Calculated properties

LDA gives SiCl3 (R-3) a volume of 25.8 Å3/atom.

PBEsol predicts that Na2PtF6 (Fm-3m) has a volume of 13.6 Å3/atom.

r2SCAN+rVV10 gives TiAg2In4 (P4/mmm) a formation energy of -0.10 eV per atom.

HSE06 gives In4S2Te3Se (P1) (+2% biaxial strain in the (010) plane) a lattice constant a of 7.409 Å, a cell parameter along the b axis of 7.329 Å, a unit-cell edge length c of 7.622 Å, a calculated density of 4.804 g/cc, a mean nearest-neighbour (NN) spacing of 2.559 Å and a minimum distance from Te to its nearest neighbors of 2.813 Å.

r2SCAN predicts that CaHfNb2B8 (Immm) has a min. optical phonon freq. at Γ (imag. as negative) of 138.4 cm^-1.

WC predicts that CsNaMg2P2 (P4mm) has a computed electronic band gap of 1.09 eV.

r2SCAN predicts that NbMo4Pt2Ru (P-4m2) has a formation energy of -0.21 eV per atom.

PBEsol gives Ti3Ir2NiAl3 (P-62m) (+1.5% biaxial strain in the (0001) plane) an electronic DOS in a window of about ±0.2 eV centered on the Fermi energy of 0.459 states/eV per atom, a ΔE vs. the undeformed cell of 6.638 meV atom⁻¹ and an average in-plane stress (tensile positive) of 4.659 GPa.

PBEsol gives Ge5Si (P21) a lattice constant a of 5.888 Å, a cell parameter along the b axis of 6.900 Å, a unit-cell edge length c of 5.895 Å, a calculated density of 5.425 g/cc, a mean nearest-neighbour (NN) spacing of 2.452 Å and a conventional unit cell angle β of 90.09 °.

r2SCAN predicts that GePb4C (Cm) has a formation energy of 0.54 eV per atom.

PBEsol gives BaMg2P2O8 (P-3) a Voigt–Reuss–Hill shear modulus of 24.63 GPa, a polycrystalline Young's modulus (Hill) of 66.47 GPa, a c11 of 113.1 GPa, a c12 of 57.66 GPa and a c13 of 54.49 GPa.

PBEsol predicts that rocksalt zirconium monocarbide (Fm-3m) (-3% equibiaxial strain in (110)) (remark: without LO-TO splitting) has a top zone-centre optical mode of 535 cm^-1. In the lab, unstrained ZrC (Fm-3m) shows a zone-centre TO phonon of 13 THz, or 434 cm⁻¹ (zone-centre optical mode, TO and LO not distinguished).

LDA gives Ga4P2AsSb (P-42m) a min. optical phonon freq. at Γ (imag. as negative) of 69.48 cm^-1.

r2SCAN+rVV10 gives Au2Br3Cl (Pm) a volume of 27.5 Å3/atom.

PET-OMat-S (machine-learned potential) gives Mn2CoZn (P4mm) (-1.5% equibiaxial strain in (100)) a min. optical phonon freq. at Γ (imag. as negative) of 177.8 cm^-1.

r2SCAN+rVV10 predicts that Rb2TiCl4Br2 (I4/mmm) (+1.6% equibiaxial strain in (001)) has a volume of 28.6 Å3/atom.